Computed values

1. the gas-phase reaction Ti(SiH3)(OMe)3 → Ti(OMe)3 + SiH3: a collision-limit estimate on r2SCAN-D4//PBE0-D3(BJ) (remark: not checked against measurements) log10 of an upper bound on the high-pressure rate constant in s⁻¹ at 200 °C -3.6, log10 of an upper bound on the high-pressure rate constant in s⁻¹ at 300 °C 0.3, log10 of an upper bound on the high-pressure rate constant in s⁻¹ at 400 °C 3.1
2. the gas-phase reaction Mg(hmds)2 → Mg(hmds) + hmds, hmds: bis(trimethylsilyl)amido: a collision-limit estimate on PBE0-D3(BJ) (remark: not checked against measurements) log10 of an upper bound on the high-pressure rate constant in s⁻¹ at 200 °C -24.1, log10 of an upper bound on the high-pressure rate constant in s⁻¹ at 300 °C -16.3, log10 of an upper bound on the high-pressure rate constant in s⁻¹ at 400 °C -10.8
3. gas-phase reaction Mo(CO)5(CNMe) → Mo(CO)4(CNMe) + CO, CNMe: methyl isocyanide: a collision-limit estimate on CCSD(T)//PBE0-D3(BJ) (remark: not checked against measurements) log10 of an upper bound on the high-pressure rate constant in s⁻¹ at 200 °C 1.0, log10 of an upper bound on the high-pressure rate constant in s⁻¹ at 300 °C 4.1, log10 of an upper bound on the high-pressure rate constant in s⁻¹ at 400 °C 6.2
4. the gas-phase reaction TaCl5(AsH3) → TaCl5 + AsH3: a collision-limit estimate on CCSD(T)//PBE0-D3(BJ) (remark: not checked against measurements) log10 of an upper bound on the high-pressure rate constant in s⁻¹ at 200 °C 12.2
5. gas-phase reaction Ti(OMe)4 → Ti(OMe)3 + OMe: a collision-limit estimate on r2SCAN-D4//PBE0-D3(BJ) (remark: not checked against measurements) log10 of an upper bound on the high-pressure rate constant in s⁻¹ at 200 °C -23.7, log10 of an upper bound on the high-pressure rate constant in s⁻¹ at 300 °C -16.1, log10 of an upper bound on the high-pressure rate constant in s⁻¹ at 400 °C -10.8
6. gas-phase reaction InMe2(OAc) → InMe2 + OAc: a collision-limit estimate on CCSD(T)//PBE0-D3(BJ) (remark: not checked against measurements; the program warned about an electronic state) log10 of an upper bound on the high-pressure rate constant in s⁻¹ at 200 °C -30.8, log10 of an upper bound on the high-pressure rate constant in s⁻¹ at 300 °C -22.0, log10 of an upper bound on the high-pressure rate constant in s⁻¹ at 400 °C -15.9
7. gas-phase reaction Al(SiH3)Cl2 → AlCl2 + SiH3: a collision-limit estimate on r2SCAN-D4//PBE0-D3(BJ) (remark: not checked against measurements) log10 of an upper bound on the high-pressure rate constant in s⁻¹ at 200 °C -12.1, log10 of an upper bound on the high-pressure rate constant in s⁻¹ at 300 °C -6.9, log10 of an upper bound on the high-pressure rate constant in s⁻¹ at 400 °C -3.3
8. gas-phase reaction Cu(mmp) → Cu + mmp, mmp: 1-methoxy-2-methyl-2-propoxo: a collision-limit estimate on CCSD(T)//PBE0-D3(BJ) (remark: not checked against measurements; the program warned about an electronic state) log10 of an upper bound on the high-pressure rate constant in s⁻¹ at 200 °C -17.4, log10 of an upper bound on the high-pressure rate constant in s⁻¹ at 300 °C -11.5, log10 of an upper bound on the high-pressure rate constant in s⁻¹ at 400 °C -7.3
9. gas-phase reaction LaCp2Cl → LaCp2 + Cl: a collision-limit estimate on ωB97M(2)//PBE0-D3(BJ) (remark: not checked against measurements) log10 of an upper bound on the high-pressure rate constant in s⁻¹ at 200 °C -41.0, log10 of an upper bound on the high-pressure rate constant in s⁻¹ at 300 °C -30.9, log10 of an upper bound on the high-pressure rate constant in s⁻¹ at 400 °C -23.8
10. gas-phase reaction HfF(OMe)3 → Hf(OMe)3 + F: a collision-limit estimate on r2SCAN-D4//PBE0-D3(BJ) (remark: not checked against measurements) log10 of an upper bound on the high-pressure rate constant in s⁻¹ at 200 °C -54.5, log10 of an upper bound on the high-pressure rate constant in s⁻¹ at 300 °C -41.8, log10 of an upper bound on the high-pressure rate constant in s⁻¹ at 400 °C -32.9
11. gas-phase reaction Ni(C5Me5)2 → Ni(C5Me5) + C5Me5: a collision-limit estimate on ωB97M(2)//PBE0-D3(BJ) (remark: not checked against measurements; a ground state's spin is unsure) log10 of an upper bound on the high-pressure rate constant in s⁻¹ at 200 °C -21.4, log10 of an upper bound on the high-pressure rate constant in s⁻¹ at 300 °C -14.0, log10 of an upper bound on the high-pressure rate constant in s⁻¹ at 400 °C -8.8